Simulation summary

compound	symmetry	case	method	remark	result
YInS2	R-3m, rhombohedral	-	r²SCAN	-	theoretical smallest valence-to-conduction band gap at the same k-point 2.280 eV
Ga2AlP2As	P3m1	-	r²SCAN	-	a-axis length 3.908 Å; c 9.574 Å; theoretical density 3.977 g cm⁻³; nearest-neighbor distance averaged over all atoms 2.375 Å; shortest bond length from Al to its first coordination sphere 2.365 Å; maximum first-shell Al–neighbour separation r_max 2.415 Å
InCu4Sn	F-43m	-	r²SCAN	-	bulk modulus B 111 GPa
Rh4Bi4Se3S	R3, rhombohedral	+0.8% uniaxial deformation along [11-20]	evGW0@PBEsol	-	theoretical band gap 0.6 eV
chalcopyrite AgInSe2	I-42d	-3% uniaxial strain along [110]	r²SCAN	-	lowest zone-centre optic mode frequency (negative when imaginary) 22.78 cm⁻¹
In7N3Sb4	R3, rhombohedral	P = 6 GPa	PET-OMAD-S (machine-learned potential)	without LO-TO splitting	top zone-centre optical mode 547 cm⁻¹
ScTaN2	R3m, rhombohedral	-	RPA@r2SCAN	doubtful: it includes the strain energy of another functional's geometry	E_form -1.7 eV per atom
K4Li4SeSTe2	I4mm, tetragonal	-	HSE06	-	theoretical band gap 3.3 eV
KIrTe2	P-3m1, trigonal	-	MS2	-	E_form -0.6 eV per atom
ordered MgSe0.5Te0.5	P4/mmm, tetragonal	-	WC	-	atomic volume 24 Å^3/atom
Ti4ZrN4	I4/m, tetragonal	ε_biax = -4.5% in the (001) plane, all other strains zero	r²SCAN	-	density of states within about 0.2 eV of the Fermi energy 0.469 states/eV per atom; strain energy per atom 92.92 meV per atom; mean biaxial stress (tension positive) -33.46 GPa
KCoO2	P4/nmm	+1% biaxial strain in the (001) plane	HSE06	not the ground state; without LO-TO splitting	top zone-centre optical mode 812 cm⁻¹
In2AlP2As	I-4m2	-	SG4	-	atomic volume 24 Å^3/atom
Hg2Zn3S2Se3	R3m	-	HSE06	-	theoretical band gap 0.8 eV
Lu3Zn2Ga	P4/mmm, tetragonal	-	GGA-PBEsol	without LO-TO splitting	top zone-centre optical mode 149 cm⁻¹
Zr3AlC2N2	P3m1	-	SG4	-	density of states within about 0.2 eV of the Fermi energy 0.238 states/eV per atom
CaSiP2O8	C2/m	-	GGA-PBEsol	-	Debye characteristic temperature from elastic data 687.1 K
LiNiBr4	I-4, tetragonal	-	r2SCAN+rVV10	not the ground state; doubtful: it relaxed to a cell whose proportions differ from the given one's by over 8%	CBM effective mass 2.42 m₀
VIr2Zn	P4/mmm	-1% biaxial strain in the (001) plane	r²SCAN	-	density of states within about 0.2 eV of the Fermi energy 0.725 states/eV per atom; ⟨vF⟩ 5.114 10⁵ m/s; strain energy per atom 2.569 meV per atom; mean biaxial stress (tension positive) -2.861 GPa
RuO2	P42/mnm	-2.25% biaxial strain in the (001) plane, other dimensions held	PBEsol+DMFT	-	max. long-lived d moment (PM state) 0.504 Bohr magnetons; largest instantaneous d-shell magnetic moment 1.613 Bohr magnetons; quasiparticle mass enhancement 1.523
Hf2CrN	P63/mmc	-	LDA	not the ground state	E_form -0.8 eV per atom
monoclinic copper germanium sulfide	Cc, monoclinic	ε_biax = +1.5% in the (010) plane, all other strains zero	GGA-PBEsol	without LO-TO splitting	top zone-centre optical mode 373 cm⁻¹
TiPt2SSe5	P3m1	-	r2SCAN+rVV10	-	E_form -0.7 eV per atom
La2AgIn3	P3m1, trigonal	P = 3 GPa	HSE06	-	density of states within about 0.2 eV of the Fermi energy 0.132 states/eV per atom
Pb3SnS2Te2	P3m1, trigonal	P = 6 GPa	GGA-PBEsol	-	density of states within about 0.2 eV of the Fermi energy 0.366 states/eV per atom
zincite (zinc oxide)	-	(10-10) plane strained biaxially by -2%	PBEsol+U	-	strain energy per atom 6.392 meV per atom; mean biaxial stress (tension positive) -4.379 GPa
LaTaN2O	Ima2	-	SG4	-	CBM effective mass 0.37 m₀
PtRh2Cd	Cmmm, orthorhombic	-	HSE03	-	lowest zone-centre optic mode frequency (negative when imaginary) 70.21 cm⁻¹
NaRbSeO4	I-4, tetragonal	-	SevenNet-0 (machine-learned potential)	-	arithmetic mean of the Voigt and Reuss shear moduli 6.32 GPa; Young's modulus (Voigt–Reuss–Hill average) 17.31 GPa; C11 36.12 GPa; C12 16.70 GPa; C13 17.66 GPa; C33 25.05 GPa
YCu2GeSi	I4mm, tetragonal	-	rMS-RPBEl	-	atomic volume 16 Å^3/atom
Ta4Mo	R-3m, rhombohedral	+0.75% uniaxial deformation along [11-20]	GGA-PBEsol	-	theoretical band gap 0.0 eV
HfSn2S5Se	Cm, monoclinic	under uniaxial strain of -4.5% in the [001] direction, other dimensions fixed	rVV10	-	lowest zone-centre optic mode frequency (negative when imaginary) 34.14 cm⁻¹